Task: estimate the r2SCAN result for Pca2₁ HfO$_{2}$ with Zr on 25% of cation sites, the dopants filling neighbouring cation planes one after another along a (stress-free, Hf24Zr8O64 cell) (remark: not checked against measurements).
Answer: Hill average of the bulk modulus, K$_{H}$ 219 GPa and modulus of rigidity (Hill average) 116 GPa

Task: estimate the transition-state theory on rev-vdW-DF2//r²SCAN+rVV10 result for the reaction Ru(tmm)(CO)3 → Ru(tmm)(CO)2* + CO* (Ru(tmm)(CO)3 = tricarbonyl(trimethylenemethane)ruthenium) at a full inhibitor layer of butanethiol (bound by BuSH → C4H9S* + ½ H2; 5.4 per nm²), less one molecule per cell, on bare Pt(111) (1.67 nm² cell, gas at 10 Pa) (remark: not checked against measurements; a higher saddle may lie on the way; from a constrained structure, not a true saddle; the product can fall back, so it assumes a further step that takes 1 s; with estimated vibrations).
Answer: log10 of the site-normalised net rate (s⁻¹) at 150 °C, parallel reactions not considered -14.4, log10 of the site-normalised net rate (s⁻¹) at 250 °C, parallel reactions not considered -14.3 and log10 of the site-normalised net rate (s⁻¹) at 350 °C, parallel reactions not considered -14.1

Q: What does r²SCAN+rVV10 give for the reaction O-H* + Mo(NtBu)2(NMe2)2 → O-Mo(NtBu)2(NMe2)* + HNMe2 (first ligand exchange) on hydroxylated α-Al2O3(0001), with 15.3 bridging OH per nm² (1.37 nm² cell) (remark: not checked against measurements; includes a rearrangement after desorption; other bonds change too)?
A: The energy of desorption of the gaseous product is -0.77 eV.

Q: What does rev-vdW-DF2 give for PF$_{2}$ adsorbed on Si-terminated t-MoSi$_{2}$(112)?
A: The net Bader charge of the adsorbate is -0.36 e, the ΔWF on adsorption, 1.24 nm² per adsorbate is 0.31 eV and the wavenumber of the stiffest harmonic adsorbate mode is 744 cm^-1.

Task: estimate the PBE0-D3(BJ) on r²SCAN+rVV10 geometries result for the reaction Si-H + HBr → Si-Br + H2 of one molecule with one Si-H bond in a-SiCN:H with 39 at.% H (modeled as Si$_{36}$N$_{22}$C$_{28}$H$_{54}$) (at one 1.5 Å bond picked for a low transition state, with the attacked Si bonded to 1 H, 1 N and 2 C, and the leaving H to 1 Si) (remark: the glass is a bond-switching model).
Answer: theoretical zone-center band gap of the bare supercell before adding the molecule 5.46 eV, theoretical supercell band gap at Γ with the unreacted molecule nearby 5.51 eV and theoretical band gap E$_{g}$ of the simulation cell (Γ point, product) 5.45 eV

Q: What does LAK on r²SCAN geometries give for an O atom (of a hydroxyl; neighbours Ga at 1.87 Å (which has 4 O), Zn at 2.09 Å (5 O), Ga at 2.29 Å (5 O); H at 0.980 Å; 0.98 Å from the defect) at interstitial H (charge -1; as a hydroxyl; nearest metals Ga at 2.3 Å, Ga at 2.3 Å, Zn at 2.4 Å, Zn at 2.5 Å and In at 3.2 Å) in amorphous phase of InGaZnO$_{4}$ (270 K/ps quench) (remark: such values missed their lab check; a learned potential made the glass; metals trap two of the electrons, and in HSE06 such forms are almost never as stable as charge +1; includes a lasting rearrangement of the glass)?
A: The nuclear quadrupole coupling constant C_Q of ¹⁷O is -5.07 MHz and the EFG tensor asymmetry is 0.69.

Task: estimate the RPBE result for H impurity at the (20$\bar{2}$1) symmetric tilt boundary with [1$\bar{2}$10] tilt axis in hexagonal close-packed Ru (one solute atom per 0.72 nm²) (remark: the same calculation in r2SCAN missed its lab check).
Answer: minimum segregation energy over all sites, relative to an interstitial site in bulk Ru (negative if bound) -0.23 eV

Q: What does r²SCAN-D4//ωB97X-D3(BJ) give for dissociative electron attachment to gas-phase AsO$_{2}$F yielding AsOF⁻ + O (remark: not checked against measurements)?
A: The thermodynamic threshold (T = 0 K) is 1.41 eV.

Task: estimate the harmonic transition-state theory on rev-vdW-DF2 result for the elementary step SiHI* → SiH* + I* on the Ru/Si-terminated (110) surface of RuSi in the CsCl structure type (remark: this method missed its lab check on barriers; the saddle is mainly another motion than the bond's breaking).
Answer: log10 of the rate constant of the forward reaction in s⁻¹ at 200 °C 11.8, log10 of the rate constant of the forward reaction in s⁻¹ at 300 °C 11.9, log10 of the rate constant of the forward reaction in s⁻¹ at 400 °C 11.9 and log10 k$_{b}$ (s⁻¹ per site, unit coverages) at 300 °C 9.4

Q: What does rev-vdW-DF2//r²SCAN+rVV10 give for the reaction SiH3Me → SiH2Me* + H* (opening one of the surface's Si-Ge bonds; SiH3Me = methylsilane) on H/Si$_{0.5}$Ge$_{0.5}$(100)-(2×1) (two H per dimer, one on each atom) (1.22 nm² cell) (remark: r2SCAN+rVV10 missed its lab check on barriers; one random arrangement of the alloy)?
A: The activation energy E$_{a}$ referenced to the adsorbed state is 1.82 eV and the transition-state energy relative to the separated reactants is 1.57 eV.

Q: What does PBEsol give for LuPb$_{3}$ in Pm$\bar{3}$m, No. 221 (r2SCAN structure)?
A: The average Fermi velocity is 9.32 ×10⁵ m/s.

Q: What does optB88-vdW//rev-vdW-DF2 give for the reaction MoCp(NH)* + H* → Mo(NH)* + CpH* on Mo/N-terminated β-Mo2N(001) (remark: the same calculation in rev-vdW-DF2 missed its lab check; the saddle is only one stage's, and another may be higher; the barrier may be too low, as DFT didn't follow the whole path; DFT didn't follow the whole path; the saddle is mainly another motion than the bond's breaking)?
A: The activation barrier with respect to the separately adsorbed reactants is 2.37 eV.

Task: estimate the RPBE + defect scattering theory result for Al vacancy in Al3Y in P63/mmc (remark: not checked against measurements).
Answer: orientationally averaged specific residual resistivity (dilute limit) 38.7 μΩ cm per at.%

Q: What does r2SCAN give for cubic (zinc blende) AlN with 8.33% cation substitution by Zn and 8.33% anion substitution by O (stress-free, one quasi-random Al44Zn4N44O4 cell) (remark: not checked against measurements)?
A: The a is 4.383 angstrom.

Task: estimate the HSE06 result for interstitial F in As2Se3 in C2/m (remark: a lower state may be missing; this method missed its lab check).
Answer: (1+/1-) transition level above the valence band 0.38 eV and (1+/1-) transition level below the conduction band 0.64 eV

Q: What does r²SCAN+rVV10 give for the reaction Si-N + NH3 → Si-NH2 + H-N of one molecule with one Si-N bond in a-SiCN:H with 21 at.% H (modeled as Si$_{46}$N$_{32}$C$_{26}$H$_{28}$) (at one 1.86 Å bond picked as typical, with the attacked Si bonded to 2 N and 2 C, and the leaving N to 3 Si at angles of 117° and 128° to the bond) (remark: this method missed its lab check on reaction energies; the glass is a bond-switching model; other bonds change too; this glass's gap and easiest reactions may be those of defects; counted from a lower form of the glass)?
A: The reaction free energy ΔG (T = 25 °C, p = 1 bar for each gas) is 1.78 eV, the reaction free energy ΔG (T = 400 °C, p = 1 bar for each gas) is 2.46 eV and the reaction free energy ΔG (T = 900 °C, p = 1 bar for each gas) is 3.34 eV.

Q: What does RPBE + defect scattering theory give for Pd on Ni's site in NiAl in Pm-3m (remark: not checked against measurements; may not be converged with the cell's size)?
A: The Δρ$_{0}$/c in the dilute limit is 0.262 μΩ cm per at.%.

Task: estimate the r²SCAN-D4//ωB97X-D3(BJ) result for an intermediate of the gas-phase ligand exchange Co(tmeda)Cl2 + AlH3 → CoH(tmeda)Cl + AlH2Cl (quartet, with both the old and the new bonds; tmeda: tetramethylethylenediamine) (remark: not checked against measurements).
Answer: relative enthalpy at 298 K (vs. separated reactants) -126.9 kJ/mol

Task: estimate the HSE06 result for interstitial H near the interface of pseudomorphic Si$_{0.75}$Ge$_{0.25}$ on Si(001) (1.3 Å into the Si from interface 1, bonded to 2 Si at charge +1, bonded to 1 Si at charge -1, Fermi level at the VBM of Si0.75Ge0.25, against H2 molecules) (remark: one site in one model; not checked against measurements).
Answer: ΔH$_{f}$ (q = +1) 1.11 eV, ΔH$_{f}$ (q = 0) 1.78 eV and ΔH$_{f}$ (q = -1) 2.15 eV

Task: estimate the HSE06 result for the B$_{\mathrm{i}}$ defect in low quartz (silicon dioxide) (charge +2, spin 1/2, about C1 symmetry, nucleus: Si with 4 O at 1.58 to 1.77 Å, 2.86 Å from the atom with the most spin) (remark: this charge is never the stable one; the isotropic part lacks core polarization).
Answer: smallest-magnitude principal value of the ²⁹Si hyperfine tensor -41.8 MHz, ²⁹Si hyperfine parameter A$_{2}$ (principal values ordered by magnitude) -42.0 MHz and ²⁹Si A-tensor eigenvalue of greatest magnitude -49.7 MHz

Task: estimate the rev-vdW-DF2//r²SCAN+rVV10 result for W(CO)$_{6}$ adsorbed on OH-terminated 4H-SiC(0001), with one OH on each top Si atom (coverage 1.02 per nm², intact) (remark: not checked against measurements; an idealized termination).
Answer: adsorption energy, negative when adsorption is favourable -0.32 eV

Task: estimate the r²SCAN-D4//PBE0-D3(BJ) result for the gas-phase reaction Hf(NMe2)3(dmae) → Hf(NMe2)3 + dmae (dmae: 2-dimethylaminoethoxo) (remark: not checked against measurements).
Answer: ΔH$_{diss}$(298 K) of the bond 486.5 kJ/mol

Q: What does HSE06 give for interstitial C near the interface of SiO2 on 4H-SiC(11-20) (2.2 Å into the amorphous SiO2 from interface 1, bonded to 1 O + 1 Si at charge +2, bonded to 1 O + 2 Si at charge -2) (remark: one site in one model; includes a wider rearrangement of the stack; not converged with the cell's size; this method missed its lab check)?
A: The disproportionation energy U_eff for 2 D^q → D^(q+1) + D^(q−1), q = -1 is 0.73 eV.

Task: estimate the RPBE//r²SCAN+rVV10 result for the reaction MoO2Cl* → MoO2* + Cl* (further dissociation; following MoO2Cl2 → MoO2Cl* + Cl*; the grafted Mo is bonded to three Cu of the surface) on clean Cu(111) (0.88 nm² cell) (remark: not checked against measurements).
Answer: forward reaction barrier, E$_{a}$,fwd 1.26 eV and E$_{a}$,rev 0.24 eV